At the ωB97M-V/SMD//B3LYP-D4 level, the Ge–N bond-breaking step in wet etching of surface-oxidized germanium nitride by aqueous H2O2 (GeF3-NHGe(OH)3 cluster, no O–O scission) (associative attack at 1 molar etchant, with 3 more water molecules included explicitly) (remark: this method missed its lab check; in ωB97M-V/SMD it lies below a neighboring minimum, so is no barrier from that side) shows a ΔG(separated reactants → TS2) at 25 °C (H transfer) of -0.7 kJ/mol and a relative Gibbs energy of TS5 (H transfer, 25 °C, separated reactants = 0) of -45.3 kJ/mol.